Calculated properties

ZnBeAlPN4 in Pna21 | DFT-r2SCAN | elastic shear modulus 140 GPa | Young's modulus E 344 GPa
IrAlF6 in No. 14 | DFT-r2SCAN | elastic shear modulus 47 GPa | Young's modulus E 112 GPa
Sr3Ca3RhPd2 in P-62m | DFT-r2SCAN | elastic shear modulus 17 GPa | Young's modulus E 45 GPa
W2Te2SeS in No. 14 | r2SCAN+rVV10 | elastic shear modulus 32 GPa | Young's modulus E 79 GPa
IrMnP in No. 62 | DFT-r2SCAN | elastic shear modulus 57 GPa | Young's modulus E 153 GPa
Sc5Zr3N8 in R-3m | DFT-r2SCAN | elastic shear modulus 175 GPa | Young's modulus E 420 GPa
CuNi7GeSi3 in No. 6 | DFT-r2SCAN | elastic shear modulus 61 GPa | Young's modulus E 167 GPa
InScTeO6 in No. 150 | DFT-r2SCAN | elastic shear modulus 70 GPa | Young's modulus E 183 GPa
UNiBaKO6 in No. 129 | DFT-r2SCAN | elastic shear modulus 63 GPa | Young's modulus E 159 GPa
Ti2SrTl2O6 in No. 139 | DFT-PBEsol | elastic shear modulus 16 GPa | Young's modulus E 45 GPa
Al3Ir3Ge4 in No. 229 | DFT-r2SCAN | elastic shear modulus 51 GPa | Young's modulus E 139 GPa
WTa4C4 in No. 62 | DFT-r2SCAN | elastic shear modulus 190 GPa | Young's modulus E 476 GPa
NiTiP2O8 in No. 14 | r2SCAN+U | elastic shear modulus 65 GPa | Young's modulus E 159 GPa
Zn2MgCl6 in No. 24 | r2SCAN+rVV10 | elastic shear modulus 8 GPa | Young's modulus E 20 GPa
NbBiK2O6 in No. 225 | DFT-r2SCAN | elastic shear modulus 105 GPa | Young's modulus E 257 GPa
In4Cd3Au3 in No. 229, no spin | DFT-r2SCAN | elastic shear modulus 27.5 GPa | Young's modulus E 73.2 GPa